First-principles data

r2SCAN gives AlNi (space group P4/mmm) (remark: doubtful: the cell and its end members may not have kept one structure) an alloy formation energy referenced to the Fm-3m phases of nickel and aluminum of -695.1 meV per atom.